Relaxed structures from a DFT study of Ca on Hf's site next to a vacancy of O in HfO2 (P21/c)

They can include metastable forms and reference structures, such as a clean host or a free molecule. Learned potentials proposed many of the starting structures, and made any amorphous part.

A periodic cell (CaHf47O95), relaxed in HSE06:
143
Lattice="-4.2463 10.3485 -5.2284 4.2463 10.3485 5.2284 11.134 -5.1742 -5.2284" pbc="T T T"
Hf 7.802 7.526 -8.901
O 6.141 6.5 -8.037
O 6.586 3.828 -7.825
O 6.687 9.108 -7.726
O 8.607 6.909 -7.113
O 3.382 6.896 -7.034
O 8.506 1.831 -6.941
Hf 5.093 2.799 -6.757
Hf -0.013 7.969 -6.754
Hf 5.139 7.941 -6.748
Ca 7.278 5.352 -6.353
Hf 7.34 0.212 -6.3
Hf 2.217 5.383 -6.323
Hf 2.235 10.557 -6.314
Hf 7.338 10.555 -6.312
O 9.081 -0.852 -6.048
O 3.912 4.294 -6.031
O -1.232 9.403 -5.958
O 3.943 9.469 -6.028
O 9.07 9.497 -6.021
O 10.912 -3.863 -5.37
O 5.76 1.286 -5.354
O 5.765 11.686 -5.357
O 10.951 1.303 -5.341
O 10.999 3.886 -5.26
O 0.64 6.503 -5.341
O 10.87 6.517 -5.309
O 5.673 6.569 -5.25
O 0.649 11.67 -5.341
O 10.894 11.702 -5.333
O 6.161 3.75 -5.085
O 1.122 9.017 -5.123
O 6.281 9.037 -5.113
O -2.134 11.258 -4.477
O 8.083 0.859 -4.418
O 2.939 6.019 -4.426
O 8.158 6.036 -4.379
O 2.963 11.218 -4.427
O 8.095 11.247 -4.443
Hf 4.694 4.958 -4.151
Hf 4.691 10.127 -4.153
Hf 9.797 -0.239 -4.134
Hf -0.45 10.144 -4.14
Hf 9.796 10.133 -4.133
Hf 9.801 15.31 -4.124
Hf 9.825 5.081 -3.979
Hf 6.897 2.368 -3.714
Hf 12.014 2.353 -3.694
Hf 1.824 7.548 -3.732
Hf 6.904 7.513 -3.716
Hf 12.045 7.581 -3.685
Hf 1.78 12.72 -3.704
Hf 6.891 12.724 -3.707
Hf 11.989 12.77 -3.677
O 8.638 3.47 -3.493
O 8.598 -1.696 -3.413
O 3.482 3.468 -3.397
O 3.507 8.629 -3.42
O 8.62 8.645 -3.4
O 3.487 13.808 -3.418
O 8.541 13.847 -3.404
O -1.627 13.861 -3.419
O -1.727 8.81 -3.196
O 5.335 1.254 -2.729
O 10.449 1.266 -2.742
O 0.205 6.425 -2.738
O 5.329 6.417 -2.689
O 10.489 6.459 -2.656
O 0.213 11.597 -2.723
O 5.313 11.601 -2.733
O 10.492 11.576 -2.723
O 5.318 16.777 -2.726
O 5.794 -1.254 -2.498
O 0.691 3.925 -2.506
O 5.815 3.912 -2.49
O 10.95 3.936 -2.499
O 0.713 9.066 -2.528
O 5.802 9.083 -2.501
O 10.939 9.081 -2.479
O 0.701 14.282 -2.496
O 5.788 14.266 -2.504
O 12.761 1.709 -1.853
O 2.541 1.679 -1.84
O 7.649 1.726 -1.812
O 2.51 6.874 -1.827
O 7.65 6.88 -1.813
O 12.796 6.89 -1.807
O 7.637 12.032 -1.833
O 2.508 12.052 -1.808
O 2.519 17.22 -1.823
Hf -0.775 7.807 -1.626
Hf -0.868 2.797 -1.519
Hf 4.25 2.79 -1.537
Hf 9.357 2.8 -1.542
Hf 4.233 7.968 -1.524
Hf 9.343 7.995 -1.504
Hf 4.231 13.147 -1.535
Hf -0.916 13.163 -1.541
Hf 1.333 0.213 -1.091
Hf 1.386 5.342 -1.064
Hf 6.457 5.39 -1.088
Hf 1.308 10.58 -1.098
Hf 6.446 10.559 -1.095
Hf 1.323 15.753 -1.067
Hf 11.61 5.402 -1.042
O 3.074 4.281 -0.782
O 8.189 4.311 -0.825
O 13.298 4.286 -0.783
O 2.987 9.438 -0.787
O 8.151 9.457 -0.776
O 3.036 14.644 -0.789
O 4.889 6.51 -0.102
O 10.007 6.515 -0.096
O 4.869 11.667 -0.125
O 0.247 3.831 0.113
O 5.381 3.838 0.117
O 10.481 3.846 0.104
O 5.336 9.018 0.109
O 10.49 9.023 0.118
O 0.255 14.218 0.141
O 5.357 14.177 0.1
O 0.253 19.373 0.097
O 2.105 6.069 0.8
O 7.204 6.056 0.798
O 12.32 6.058 0.807
O 2.032 11.203 0.797
O 7.202 11.234 0.78
O 2.107 16.455 0.834
Hf 3.824 4.963 1.104
Hf 8.919 4.965 1.081
Hf 3.776 10.137 1.08
Hf 8.917 10.142 1.089
Hf 3.796 15.293 1.058
Hf 6.018 7.548 1.532
Hf 11.143 7.555 1.542
Hf 6.031 12.718 1.523
O 2.555 8.663 1.81
O 7.712 8.663 1.84
O 2.626 13.807 1.808
O 4.444 6.443 2.514
O 4.45 11.61 2.484
O 4.895 9.093 2.713
Hf 3.346 7.982 3.698

A periodic cell (CaHf47O95, charge -1, net moment 1 μB), relaxed in HSE06:
143
Lattice="-4.2463 10.3485 -5.2284 4.2463 10.3485 5.2284 11.134 -5.1742 -5.2284" pbc="T T T"
Hf 7.78 7.553 -8.935
O 6.219 6.425 -7.999
O 6.701 9.08 -7.759
O 6.677 3.902 -7.743
O 3.411 6.867 -7.058
O 8.526 1.718 -7.045
O 8.502 6.886 -6.99
Hf 5.096 2.79 -6.752
Hf -0.013 7.976 -6.755
Hf 5.126 7.979 -6.747
Hf 7.309 5.347 -6.383
Hf 7.347 0.208 -6.313
Hf 2.228 5.391 -6.314
Hf 7.32 10.549 -6.307
Hf 2.208 10.563 -6.319
O 9.075 -0.875 -6.024
O 3.922 4.277 -6.02
O 9.048 4.317 -5.987
O 3.854 9.423 -6.018
O -1.203 9.469 -6.02
O 9.063 9.487 -6.039
O 10.905 -3.843 -5.361
O 5.803 6.421 -5.417
O 5.767 1.326 -5.343
O 10.901 1.332 -5.342
O 0.646 6.501 -5.343
O 10.883 6.497 -5.335
O 0.63 11.678 -5.344
O 5.762 11.718 -5.342
O 10.919 11.694 -5.348
O 6.161 9.113 -5.225
O 6.264 3.832 -5.123
O 1.1 9.015 -5.109
O 8.106 0.895 -4.437
O 2.966 6.058 -4.435
O -2.174 11.221 -4.42
O 2.954 11.243 -4.444
O 8.077 11.216 -4.428
Hf 9.796 15.305 -4.159
Hf 9.807 -0.219 -4.144
Hf 9.872 4.92 -4.137
Hf 4.704 4.987 -4.128
Hf -0.453 10.139 -4.139
Hf 4.667 10.126 -4.148
Hf 9.812 10.13 -4.137
Hf 12.044 2.349 -3.686
Hf 6.898 2.371 -3.703
Hf 1.772 7.546 -3.7
Ca 6.907 7.587 -3.728
Hf 12.025 7.561 -3.691
Hf 1.773 12.726 -3.702
Hf 6.895 12.722 -3.713
Hf 12.029 12.712 -3.707
O 8.614 -1.697 -3.402
O 3.499 3.476 -3.408
O 8.591 3.532 -3.397
O 3.462 8.641 -3.415
O 8.793 8.624 -3.405
O -1.652 8.654 -3.396
O -1.63 13.794 -3.406
O 3.478 13.827 -3.393
O 8.616 13.816 -3.414
O 10.457 1.247 -2.728
O 5.328 1.254 -2.736
O 0.183 6.436 -2.729
O 10.473 6.402 -2.735
O 0.202 11.61 -2.725
O 5.321 11.648 -2.746
O 10.46 11.602 -2.726
O 5.327 16.789 -2.726
O 5.219 6.362 -2.642
O 5.794 -1.258 -2.501
O 0.688 3.926 -2.504
O 5.832 3.892 -2.503
O 10.942 3.899 -2.499
O 0.664 9.1 -2.494
O 11.036 9.092 -2.476
O 5.71 9.173 -2.469
O 0.677 14.268 -2.497
O 5.807 14.28 -2.505
O 2.523 1.713 -1.815
O 7.662 1.686 -1.839
O 12.774 1.716 -1.811
O 7.739 6.77 -1.776
O 2.485 6.902 -1.805
O 12.787 6.878 -1.82
O 7.642 12.049 -1.825
O 2.521 12.059 -1.817
O 2.516 17.236 -1.807
Hf -0.884 2.801 -1.537
Hf 4.241 2.812 -1.532
Hf 9.352 2.812 -1.519
Hf -0.898 7.978 -1.526
Hf 4.247 7.962 -1.543
Hf 9.34 7.967 -1.548
Hf -0.903 13.151 -1.515
Hf 4.242 13.156 -1.533
Hf 1.337 0.217 -1.091
Hf 1.337 5.392 -1.089
Hf 6.46 5.409 -1.099
Hf 11.588 5.395 -1.083
Hf 1.349 10.57 -1.088
Hf 6.439 10.562 -1.098
Hf 1.337 15.736 -1.088
O 8.154 4.245 -0.753
O 3.049 4.298 -0.793
O 13.304 4.296 -0.803
O 3.038 9.467 -0.79
O 8.155 9.456 -0.8
O 3.054 14.65 -0.796
O 4.887 6.512 -0.077
O 10.04 6.501 -0.102
O 4.885 11.679 -0.12
O 0.248 3.836 0.107
O 5.355 3.835 0.118
O 10.504 3.861 0.112
O 0.241 9.006 0.12
O 5.363 9.017 0.127
O 10.491 9.025 0.121
O 0.25 14.19 0.105
O 5.371 14.188 0.111
O 0.241 19.369 0.115
O 2.077 6.032 0.809
O 7.199 6.049 0.817
O 12.351 6.068 0.786
O 2.072 11.225 0.798
O 7.207 11.232 0.796
O 2.084 16.397 0.803
Hf 3.803 4.954 1.091
Hf 8.915 4.964 1.086
Hf 3.792 10.131 1.08
Hf 8.914 10.127 1.079
Hf 3.801 15.306 1.084
Hf 6.015 7.544 1.531
Hf 11.147 7.549 1.528
Hf 6.036 12.724 1.524
O 2.612 8.633 1.815
O 7.728 8.643 1.823
O 2.63 13.801 1.806
O 4.445 6.427 2.51
O 4.46 11.607 2.49
O 4.921 9.095 2.734
Hf 3.356 7.973 3.701

A periodic cell (CaHf47O95, charge -2), relaxed in HSE06:
143
Lattice="-4.2463 10.3485 -5.2284 4.2463 10.3485 5.2284 11.134 -5.1742 -5.2284" pbc="T T T"
Hf 7.792 7.54 -8.902
O 6.142 6.493 -8.049
O 6.587 3.817 -7.84
O 6.685 9.111 -7.73
O 8.564 6.997 -7.092
O 8.497 1.769 -6.99
O 3.389 6.884 -7.042
Hf 5.101 2.807 -6.762
Hf 5.156 7.92 -6.749
Hf -0.013 7.977 -6.749
Hf 7.342 0.212 -6.317
Ca 7.424 5.276 -6.339
Hf 2.209 5.392 -6.314
Hf 2.231 10.555 -6.308
Hf 7.343 10.561 -6.315
O 9.062 -0.876 -6.032
O 3.898 4.295 -6.033
O -1.207 9.444 -5.991
O 3.938 9.45 -6.021
O 9.083 9.514 -6.035
O 10.912 -3.855 -5.373
O 5.759 1.278 -5.362
O 0.629 6.509 -5.351
O 10.892 1.339 -5.336
O 10.923 6.531 -5.338
O 5.677 6.551 -5.261
O 0.651 11.678 -5.347
O 5.764 11.677 -5.348
O 10.9 11.698 -5.334
O 6.136 3.74 -5.083
O 1.112 9.015 -5.095
O 6.281 9.028 -5.12
O 8.071 0.853 -4.421
O 2.931 6.036 -4.424
O -2.154 11.236 -4.445
O 2.965 11.216 -4.426
O 8.087 11.238 -4.431
O 8.139 6.049 -4.323
Hf 4.694 4.971 -4.164
Hf 4.683 10.109 -4.15
Hf 9.798 -0.224 -4.134
Hf 9.781 4.94 -4.141
Hf -0.46 10.134 -4.117
Hf 9.799 10.129 -4.138
Hf 9.801 15.31 -4.13
Hf 6.889 2.361 -3.719
Hf 12.03 2.371 -3.696
Hf 1.766 7.53 -3.688
Hf 6.912 7.497 -3.726
Hf 12.027 7.547 -3.698
Hf 1.776 12.721 -3.707
Hf 6.887 12.719 -3.703
Hf 12.003 12.743 -3.682
O 8.599 -1.696 -3.408
O 8.623 3.435 -3.43
O 3.486 3.466 -3.406
O 3.485 8.633 -3.407
O 8.62 8.647 -3.41
O -1.613 13.849 -3.448
O 3.492 13.805 -3.422
O 8.532 13.853 -3.405
O -1.685 8.702 -3.315
O 5.33 1.253 -2.736
O 10.455 1.258 -2.726
O 0.242 6.385 -2.745
O 5.329 6.417 -2.695
O 10.49 6.447 -2.708
O 0.218 11.613 -2.738
O 5.315 11.598 -2.733
O 10.459 11.57 -2.728
O 5.322 16.78 -2.732
O 5.798 -1.256 -2.49
O 0.689 3.893 -2.49
O 5.815 3.916 -2.491
O 10.94 3.905 -2.484
O 0.664 9.089 -2.479
O 5.801 9.092 -2.505
O 10.944 9.084 -2.492
O 0.704 14.283 -2.507
O 5.784 14.268 -2.496
O 2.537 1.694 -1.825
O 7.643 1.707 -1.806
O 12.778 1.713 -1.816
O 2.524 6.89 -1.806
O 7.63 6.906 -1.784
O 12.799 6.869 -1.819
O 7.634 12.043 -1.825
O 2.516 12.059 -1.818
O 2.518 17.231 -1.814
Hf -0.881 2.798 -1.522
Hf 4.238 2.811 -1.535
Hf 9.36 2.799 -1.531
Hf 4.239 7.978 -1.531
Hf 9.36 7.967 -1.533
Hf 4.228 13.147 -1.528
Hf -0.906 13.157 -1.546
Hf -0.933 8.054 -1.445
Hf 1.336 0.215 -1.088
Hf 1.325 5.395 -1.089
Hf 6.459 5.393 -1.089
Hf 11.588 5.392 -1.09
Hf 1.318 10.569 -1.079
Hf 6.459 10.555 -1.096
Hf 1.33 15.74 -1.072
O 3.057 4.311 -0.812
O 8.176 4.301 -0.807
O 13.299 4.29 -0.794
O 3.053 9.479 -0.8
O 8.173 9.464 -0.795
O 3.047 14.648 -0.801
O 4.895 6.516 -0.105
O 10.002 6.495 -0.115
O 4.895 11.678 -0.123
O 5.368 3.845 0.111
O 10.476 3.839 0.112
O 0.236 3.851 0.115
O 0.277 9.01 0.133
O 5.369 9.017 0.113
O 10.489 9 0.115
O 0.252 14.215 0.132
O 5.357 14.186 0.116
O 0.255 19.375 0.09
O 7.199 6.043 0.81
O 2.087 6.067 0.789
O 12.315 6.055 0.786
O 2.093 11.232 0.797
O 7.208 11.222 0.791
O 2.09 16.414 0.816
Hf 3.804 4.971 1.081
Hf 8.92 4.961 1.085
Hf 3.796 10.135 1.08
Hf 8.925 10.131 1.079
Hf 3.795 15.306 1.094
Hf 6.021 7.546 1.532
Hf 11.156 7.545 1.533
Hf 6.032 12.723 1.526
O 2.617 8.644 1.82
O 7.73 8.643 1.825
O 2.616 13.813 1.821
O 4.448 6.439 2.507
O 4.462 11.6 2.487
O 4.934 9.093 2.72
Hf 3.357 7.984 3.704

A periodic cell (CaHf47O95), relaxed in DD-r2SCAN (22% exact exchange):
143
Lattice="-4.2408 10.328 -5.2028 4.2408 10.328 5.2028 11.0645 -5.164 -5.2028" pbc="T T T"
Hf 7.735 7.515 -8.858
O 6.083 6.484 -7.992
O 6.532 3.824 -7.79
O 6.638 9.093 -7.694
O 8.527 6.92 -7.056
O 3.329 6.904 -6.981
O 8.428 1.849 -6.885
Hf 5.05 2.791 -6.723
Hf 5.096 7.922 -6.715
Hf -0.031 7.95 -6.722
Hf 7.285 0.21 -6.27
Ca 7.23 5.334 -6.321
Hf 2.186 5.37 -6.292
Hf 2.204 10.534 -6.284
Hf 7.283 10.532 -6.283
O 9.035 -0.826 -6.038
O 3.889 4.307 -6.021
O 3.92 9.471 -6.017
O 9.024 9.502 -6.011
O -1.231 9.403 -5.947
O 10.835 -3.852 -5.337
O 5.71 1.286 -5.323
O 10.873 1.303 -5.309
O 0.614 6.493 -5.31
O 10.79 6.504 -5.279
O 0.623 11.65 -5.311
O 5.715 11.665 -5.326
O 10.819 11.68 -5.301
O 10.946 3.878 -5.231
O 5.627 6.556 -5.224
O 6.119 3.74 -5.064
O 1.107 8.997 -5.102
O 6.24 9.016 -5.094
O 8.015 0.836 -4.378
O 2.897 5.988 -4.386
O -2.15 11.219 -4.438
O 2.921 11.177 -4.388
O 8.026 11.203 -4.402
O 8.09 6.004 -4.336
Hf 9.739 -0.234 -4.113
Hf 4.66 4.952 -4.131
Hf -0.458 10.128 -4.12
Hf 4.656 10.11 -4.133
Hf 9.737 10.117 -4.113
Hf 9.742 15.284 -4.102
Hf 9.766 5.071 -3.956
Hf 6.851 2.367 -3.697
Hf 11.94 2.355 -3.678
Hf 1.802 7.536 -3.714
Hf 6.857 7.502 -3.699
Hf 11.973 7.569 -3.667
Hf 1.757 12.699 -3.686
Hf 6.843 12.702 -3.689
Hf 11.916 12.748 -3.659
O 8.599 3.443 -3.492
O 8.56 -1.713 -3.416
O 3.468 3.442 -3.399
O 3.493 8.593 -3.421
O 8.583 8.607 -3.403
O -1.612 13.81 -3.422
O 3.473 13.762 -3.419
O 8.503 13.796 -3.409
O -1.722 8.782 -3.192
O 5.295 1.251 -2.711
O 10.383 1.263 -2.724
O 0.189 6.41 -2.72
O 5.288 6.403 -2.673
O 0.196 11.573 -2.704
O 5.27 11.575 -2.714
O 10.426 11.554 -2.704
O 5.277 16.742 -2.708
O 10.423 6.446 -2.637
O 5.764 -1.249 -2.491
O 0.685 3.919 -2.499
O 5.785 3.907 -2.483
O 10.895 3.931 -2.49
O 0.704 9.051 -2.518
O 5.772 9.067 -2.494
O 10.884 9.068 -2.473
O 5.757 14.24 -2.496
O 0.697 14.257 -2.488
O 2.508 1.696 -1.813
O 7.592 1.743 -1.785
O 12.678 1.728 -1.825
O 2.477 6.882 -1.8
O 7.591 6.89 -1.786
O 12.713 6.899 -1.779
O 2.474 12.049 -1.78
O 7.577 12.031 -1.805
O 2.488 17.206 -1.798
Hf -0.781 7.792 -1.611
Hf -0.868 2.789 -1.51
Hf 4.225 2.783 -1.529
Hf 9.308 2.792 -1.532
Hf 4.21 7.95 -1.517
Hf 9.294 7.977 -1.496
Hf -0.913 13.136 -1.532
Hf 4.206 13.118 -1.527
Hf 1.321 0.211 -1.086
Hf 1.373 5.33 -1.061
Hf 6.421 5.377 -1.084
Hf 6.409 10.536 -1.09
Hf 1.296 10.554 -1.092
Hf 1.312 15.719 -1.063
Hf 11.547 5.389 -1.037
O 3.071 4.295 -0.799
O 8.161 4.324 -0.84
O 13.246 4.3 -0.799
O 2.985 9.441 -0.801
O 8.123 9.461 -0.792
O 3.032 14.635 -0.802
O 4.858 6.501 -0.098
O 9.95 6.506 -0.09
O 4.836 11.647 -0.119
O 0.252 3.822 0.108
O 5.36 3.829 0.112
O 10.435 3.837 0.099
O 5.316 9 0.104
O 10.446 9.004 0.112
O 5.337 14.148 0.095
O 0.26 14.186 0.135
O 0.257 19.332 0.093
O 2.08 6.038 0.814
O 7.156 6.024 0.811
O 12.246 6.025 0.823
O 2.006 11.159 0.813
O 7.153 11.19 0.795
O 2.088 16.407 0.849
Hf 3.808 4.957 1.098
Hf 8.879 4.959 1.076
Hf 3.761 10.121 1.076
Hf 8.878 10.126 1.083
Hf 3.782 15.265 1.055
Hf 5.991 7.537 1.523
Hf 11.091 7.544 1.534
Hf 6.004 12.696 1.514
O 2.563 8.625 1.783
O 7.694 8.625 1.811
O 2.632 13.759 1.781
O 4.422 6.429 2.506
O 4.428 11.586 2.478
O 4.886 9.078 2.695
Hf 3.341 7.963 3.68

A periodic cell (CaHf47O95, charge -1, net moment 1 μB), relaxed in DD-r2SCAN (22% exact exchange):
143
Lattice="-4.2408 10.328 -5.2028 4.2408 10.328 5.2028 11.0645 -5.164 -5.2028" pbc="T T T"
Hf 7.713 7.54 -8.891
O 6.157 6.412 -7.953
O 6.626 3.898 -7.709
O 6.65 9.065 -7.724
O 8.447 1.734 -6.992
O 3.358 6.872 -7.005
O 8.426 6.89 -6.94
Hf 5.051 2.781 -6.718
Hf -0.034 7.956 -6.72
Hf 5.081 7.959 -6.712
Hf 7.252 5.335 -6.35
Hf 7.289 0.206 -6.281
Hf 2.194 5.376 -6.283
Hf 2.174 10.538 -6.286
Hf 7.264 10.524 -6.277
O 9.025 -0.853 -6.012
O 3.896 4.286 -6.008
O 8.996 4.324 -5.974
O 3.831 9.424 -6.006
O -1.202 9.472 -6.009
O 9.015 9.489 -6.027
O 5.749 6.407 -5.383
O 10.827 -3.833 -5.328
O 5.714 1.325 -5.31
O 10.824 1.332 -5.31
O 0.617 6.49 -5.311
O 10.808 6.487 -5.303
O 0.603 11.657 -5.311
O 5.709 11.693 -5.31
O 10.84 11.671 -5.314
O 6.121 9.09 -5.201
O 6.223 3.822 -5.102
O 1.084 8.995 -5.087
O 8.038 0.875 -4.397
O 2.921 6.025 -4.395
O -2.193 11.178 -4.38
O 2.91 11.199 -4.402
O 8.008 11.17 -4.385
Hf 9.746 -0.216 -4.122
Hf 9.806 4.917 -4.118
Hf 4.666 4.978 -4.108
Hf -0.464 10.122 -4.117
Hf 4.634 10.107 -4.126
Hf 9.751 10.111 -4.114
Hf 9.736 15.278 -4.137
Hf 11.969 2.349 -3.668
Hf 6.849 2.368 -3.683
Hf 1.749 7.533 -3.681
Hf 11.952 7.548 -3.673
Ca 6.861 7.57 -3.71
Hf 1.75 12.702 -3.683
Hf 6.847 12.698 -3.694
Hf 11.955 12.689 -3.688
O 8.574 -1.714 -3.402
O 3.481 3.448 -3.408
O 8.547 3.508 -3.395
O -1.642 8.616 -3.397
O 3.447 8.603 -3.414
O 8.761 8.576 -3.411
O -1.621 13.747 -3.405
O 3.463 13.778 -3.392
O 8.576 13.766 -3.415
O 5.284 1.248 -2.715
O 10.388 1.243 -2.709
O 0.166 6.42 -2.71
O 10.406 6.386 -2.713
O 0.184 11.584 -2.706
O 5.279 11.621 -2.725
O 10.391 11.578 -2.706
O 5.285 16.752 -2.706
O 5.179 6.345 -2.625
O 5.763 -1.254 -2.493
O 0.681 3.92 -2.496
O 5.798 3.885 -2.494
O 10.884 3.893 -2.491
O 0.658 9.082 -2.485
O 10.978 9.079 -2.468
O 5.68 9.154 -2.461
O 0.67 14.241 -2.488
O 5.776 14.252 -2.497
O 2.487 1.729 -1.787
O 7.603 1.7 -1.812
O 12.688 1.735 -1.782
O 2.453 6.906 -1.778
O 12.703 6.885 -1.792
O 7.582 12.046 -1.797
O 2.486 12.055 -1.787
O 2.48 17.224 -1.778
O 7.675 6.78 -1.741
Hf -0.886 2.792 -1.528
Hf 4.213 2.802 -1.522
Hf 9.301 2.802 -1.51
Hf 4.223 7.943 -1.534
Hf 9.291 7.948 -1.539
Hf -0.899 7.958 -1.517
Hf -0.903 13.122 -1.506
Hf 4.215 13.125 -1.524
Hf 1.323 0.212 -1.085
Hf 1.323 5.378 -1.082
Hf 6.418 5.393 -1.089
Hf 11.524 5.38 -1.078
Hf 1.335 10.544 -1.082
Hf 6.401 10.537 -1.092
Hf 1.323 15.701 -1.082
O 3.042 4.308 -0.805
O 8.122 4.255 -0.765
O 13.25 4.309 -0.816
O 3.032 9.467 -0.802
O 8.127 9.46 -0.815
O 3.048 14.642 -0.81
O 4.853 6.5 -0.071
O 9.981 6.489 -0.096
O 4.852 11.656 -0.113
O 0.251 3.826 0.102
O 5.332 3.825 0.114
O 10.456 3.849 0.107
O 0.242 8.988 0.116
O 5.342 8.996 0.122
O 10.444 9.005 0.117
O 0.254 14.16 0.1
O 5.348 14.157 0.107
O 0.245 19.328 0.11
O 2.051 5.999 0.825
O 7.146 6.012 0.837
O 12.275 6.034 0.801
O 2.047 11.181 0.814
O 7.157 11.188 0.812
O 2.059 16.343 0.819
Hf 3.785 4.947 1.088
Hf 8.873 4.956 1.083
Hf 3.776 10.113 1.077
Hf 8.872 10.109 1.076
Hf 3.784 15.278 1.08
Hf 5.986 7.531 1.525
Hf 11.093 7.536 1.521
Hf 6.006 12.701 1.517
O 2.616 8.595 1.789
O 7.708 8.604 1.796
O 2.633 13.753 1.779
O 4.421 6.412 2.504
O 4.436 11.581 2.484
O 4.908 9.078 2.716
Hf 3.349 7.953 3.685

A periodic cell (CaHf47O95, charge -2), relaxed in DD-r2SCAN (22% exact exchange):
143
Lattice="-4.2408 10.328 -5.2028 4.2408 10.328 5.2028 11.0645 -5.164 -5.2028" pbc="T T T"
Hf 7.723 7.53 -8.857
O 6.081 6.478 -8.002
O 6.536 3.813 -7.804
O 6.633 9.098 -7.698
O 3.336 6.892 -6.99
O 8.477 7.014 -7.031
O 8.419 1.784 -6.939
Hf 5.057 2.8 -6.728
Hf 5.109 7.904 -6.715
Hf -0.033 7.959 -6.716
Hf 7.284 0.21 -6.286
Ca 7.365 5.268 -6.308
Hf 2.176 5.38 -6.282
Hf 2.197 10.532 -6.277
Hf 7.286 10.539 -6.284
O 9.014 -0.851 -6.02
O 3.873 4.307 -6.021
O -1.205 9.449 -5.982
O 3.912 9.452 -6.009
O 9.037 9.523 -6.026
O 10.834 -3.843 -5.341
O 5.707 1.279 -5.33
O 10.814 1.339 -5.303
O 0.602 6.499 -5.318
O 10.844 6.52 -5.305
O 0.622 11.658 -5.314
O 5.711 11.657 -5.316
O 10.823 11.677 -5.302
O 5.627 6.542 -5.233
O 6.095 3.732 -5.061
O 1.096 8.996 -5.076
O 6.238 9.009 -5.1
O 8.003 0.835 -4.382
O 2.889 6.006 -4.384
O -2.176 11.192 -4.401
O 2.92 11.175 -4.386
O 8.016 11.195 -4.39
O 8.065 6.013 -4.278
Hf 9.737 -0.217 -4.113
Hf 9.72 4.932 -4.123
Hf 4.659 4.964 -4.144
Hf -0.469 10.119 -4.097
Hf 4.647 10.094 -4.129
Hf 9.739 10.114 -4.118
Hf 9.741 15.284 -4.109
Hf 6.84 2.36 -3.7
Hf 11.957 2.371 -3.677
Hf 1.742 7.52 -3.669
Hf 6.862 7.488 -3.707
Hf 11.953 7.536 -3.679
Hf 1.752 12.7 -3.688
Hf 6.837 12.697 -3.685
Hf 11.931 12.72 -3.665
O -1.598 13.793 -3.452
O 8.558 -1.71 -3.41
O 3.47 3.44 -3.406
O 8.583 3.407 -3.429
O 3.469 8.597 -3.406
O 8.58 8.609 -3.413
O 3.477 13.758 -3.422
O 8.494 13.804 -3.409
O -1.67 8.659 -3.322
O 5.287 1.249 -2.716
O 10.388 1.255 -2.706
O 0.221 6.376 -2.723
O 5.286 6.404 -2.677
O 10.422 6.433 -2.69
O 10.389 11.548 -2.709
O 0.2 11.59 -2.718
O 5.271 11.573 -2.713
O 5.279 16.746 -2.712
O 5.766 -1.25 -2.484
O 0.682 3.892 -2.483
O 5.783 3.911 -2.483
O 10.883 3.901 -2.478
O 0.66 9.075 -2.473
O 5.77 9.076 -2.498
O 10.886 9.07 -2.486
O 5.753 14.243 -2.489
O 0.698 14.259 -2.499
O 2.501 1.714 -1.796
O 7.583 1.725 -1.778
O 12.693 1.734 -1.787
O 2.488 6.898 -1.777
O 7.569 6.917 -1.756
O 12.713 6.879 -1.79
O 7.573 12.042 -1.797
O 2.482 12.057 -1.789
O 2.484 17.219 -1.787
Hf -0.882 2.79 -1.513
Hf 4.212 2.804 -1.525
Hf 9.308 2.792 -1.522
Hf 9.308 7.949 -1.525
Hf 4.213 7.96 -1.523
Hf -0.906 13.129 -1.535
Hf 4.202 13.119 -1.519
Hf -0.93 8.034 -1.439
Hf 1.322 0.213 -1.082
Hf 1.311 5.382 -1.083
Hf 6.421 5.381 -1.084
Hf 11.523 5.38 -1.084
Hf 1.305 10.545 -1.073
Hf 6.421 10.532 -1.09
Hf 1.317 15.707 -1.068
O 3.052 4.324 -0.825
O 8.145 4.315 -0.821
O 13.245 4.305 -0.809
O 3.048 9.482 -0.814
O 8.143 9.469 -0.81
O 3.042 14.64 -0.814
O 4.861 6.506 -0.099
O 9.944 6.487 -0.109
O 4.862 11.658 -0.116
O 0.239 3.841 0.111
O 5.347 3.836 0.106
O 10.429 3.832 0.107
O 0.283 8.99 0.127
O 5.347 8.998 0.107
O 10.443 8.982 0.108
O 0.254 14.184 0.125
O 5.335 14.158 0.111
O 0.258 19.335 0.085
O 2.061 6.032 0.807
O 7.149 6.011 0.824
O 12.241 6.024 0.801
O 2.067 11.19 0.813
O 7.157 11.18 0.807
O 2.065 16.361 0.83
Hf 3.787 4.964 1.077
Hf 8.879 4.955 1.081
Hf 3.78 10.119 1.076
Hf 8.884 10.115 1.075
Hf 3.779 15.28 1.09
Hf 5.992 7.535 1.524
Hf 11.102 7.535 1.525
Hf 6.003 12.702 1.519
O 2.623 8.606 1.793
O 7.71 8.605 1.796
O 2.62 13.766 1.794
O 4.425 6.425 2.501
O 4.437 11.578 2.481
O 4.922 9.079 2.702
Hf 3.351 7.967 3.686
